{"compound": "amorphous InGaZnO4 (cooled at 270 K/ps)", "system": "Ga atom (bonded to 4 O at 1.81 to 1.90 Å), defect-free, quenched sample 6", "method": "LAK on r²SCAN geometries", "remark": "such values missed their lab check; a learned potential made the glass", "quadrupole coupling C_Q of ⁷¹Ga [MHz]": -12.3}